Within HSE06 hybrid DFT, a Ge atom (bonded to 2 Si at 2.41 to 2.58 Å and 2 Ge at 2.45 to 2.46 Å; 4.2 Å from the defect's centre; 7.7 Å into the Si0.5Ge0.5 from the other interface) at interstitial H (charge -1; 7.9 Å into the Si0.5Ge0.5 from the interface) in a stack of SiO₂ on (001)-oriented Si₀.₅Ge₀.₅ strained to match the silicon lattice (remark: one small model of the interface; the alloy is an ordered stand-in) is found to have an intrinsic-atomic-orbital (IAO) charge of Ge (ground state) of -0.15 e.